Mg2CdS3 (space group Cmc21) | PBEsol+D3 | energy of mixing from CdS and MgS in the P63mc structure 0.698 meV/atom
Mg5CdS6 (space group P31m) | PBEsol+D3 | energy of mixing from CdS and MgS in the P63mc structure 0.568 meV/atom